DFT results

Crystal & System & Theory & Remark & Formal-charge ionic polarization [μC/cm2] \\
\hline
TiO2:Al,H (rutile, 1 Al_Ti + 1 H_i in 8 f.u.) & lowest-energy configuration found, (101) film coherently strained to RuO2, space group P1, ideal rutile axes & DFT-LDA & not checked against measurements; for one orientation of the dopants; the film keeps a shear from its dopants' order; undoped rutile TiO2 comes out much too soft; includes local shifts around the defects & 7.4 \\